{"compound": "bare amorphous HfO2", "system": "reaction [C6H5N]H* + Ru(EtCp)2 → [C6H5N]Ru(EtCp)* + EtCpH (Ru(EtCp)2 = bis(ethylcyclopentadienyl)ruthenium) at a full inhibitor layer of aniline (bound by aniline → C6H6N* + H*; 1.7 per nm²), 1.19 nm² cell", "method": "r²SCAN+rVV10", "remark": "one patch of a glass that a learned potential made", "reacting H-C distance at the transition state [Å]": 1.36, "reacting Ru-N distance at the transition state [Å]": 2.17, "reacting N-H distance at the transition state [Å]": 1.41, "shortest reacting Ru–C distance at the TS (of 5) [Å]": 2.28, "r_TS(Ru–C), longest of 5 reacting contacts [Å]": 3.52}